Crystal  Space group  Case  Method  Remark  Result  measured
KSc2CrF10  Pmma  -  PBE+U  -  theoretical band gap on the k-point mesh, which may exceed the true gap (0 if below 0.1 eV) 3.56 eV  -
vanadium trialuminide  I4/mmm  on the lattice of TiAl3  LAK  -  theoretical energy gap 0.00 eV  -
In2Ga3As3P2  R3m  -  DFT-LDA  -  mean atomic volume 23.2 Å^3/atom  -
HfV3Si8  Amm2  +1.5% uniaxial strain along [001]  DFT (PBEsol)  -  theoretical energy gap 0.00 eV  -
Ti2NbVO8  Pmmm  -  DFT-LDA  doubtful: it includes the strain energy of another functional's geometry  ΔEf -3.10 eV per atom  -
Li3CrNi4O8  C2/m  -  PBE+U  -  largest local spin magnetic moment μ_spin 2.260 μB  -
WRuN  I-4m2  -  MACE-MPA-0 (machine-learned potential)  -  lowest zone-centre optic mode frequency (negative when imaginary) -333.7 cm⁻¹  -
indium(I) sulfide  Pn-3m  -  DFT (PBEsol)  -  volumetric mass density 3.490 g/cm³; ⟨dNN⟩ 2.724 Å; a-axis length 6.292 Å; mean distance d_avg of the 2 nearest atoms from the In site 2.724 Å  In2S (phase not stated): density 5.87 g/cm³
hcp platinum  -  +4.5% biaxial strain in the (0001) plane  LAK  -  Fermi-surface average of vF 2.702 10⁵ m/s; energy relative to the unstrained structure 52.07 meV per atom; mean biaxial stress (tension positive) 7.499 GPa  -
SiC3  Pmm2  -  r2SCAN meta-GGA  -  D(E) averaged from about 0.2 eV below to about 0.2 eV above EF 0.048 states/eV per atom  -
Cd5BeS3Se3  P3m1  -  DFT (PBEsol)  -  Debye temperature from elastic constants 213.7 K  -
kesterite-type Cu2HgSnSe4  -  -  PBEsol+D3(BJ)  -  incompressibility 64 GPa  -